First-principles data

HSEsol predicts that Zn3Cr3O8 in C2/m has a formation energy of -2.01 eV/atom.
r2SCAN meta-GGA predicts that VPtAl in P63/mmc has a formation energy of -0.79 eV/atom.
DFT (PBEsol) gives Nd2BiO2 in I4/mmm a formation energy of -2.61 eV/atom.
r2SCAN meta-GGA predicts that Ti3Re2Pd in P4/mmm has a formation energy of -0.56 eV/atom.
r2SCAN meta-GGA gives Ca4Bi6O13 in Amm2 a formation energy of -1.99 eV/atom.
r2SCAN meta-GGA gives Ca4TiN4 in P-1 a formation energy of -1.35 eV/atom.
r2SCAN meta-GGA predicts that Sc3CoC4 in Immm has a formation energy of -0.54 eV/atom.
r2SCAN meta-GGA predicts that Ca5Al2Bi6 in Pbam has a formation energy of -0.76 eV/atom.
r2SCAN meta-GGA predicts that NiIr2 in Immm has a formation energy of -0.01 eV/atom.
r2SCAN meta-GGA predicts that Cs2Ca2Be3F12 in P213 has a formation energy of -3.69 eV/atom.
r2SCAN meta-GGA gives Ag3Au2Sn in R32 a formation energy of -0.03 eV/atom.
r2SCAN meta-GGA predicts that AuGe2 in Pnnm has a formation energy of 0.08 eV/atom.
r2SCAN+rVV10 predicts that La3O3Se in R-3 has a formation energy of -3.31 eV/atom.
r2SCAN meta-GGA predicts that Y2Hf2O5Se2 in I4/mmm has a formation energy of -3.32 eV/atom.
r2SCAN meta-GGA gives Sc2IrGa in Fm-3m a formation energy of -0.86 eV/atom.
r2SCAN meta-GGA gives FeCo5Ga2 in R-3m a formation energy of -0.18 eV/atom.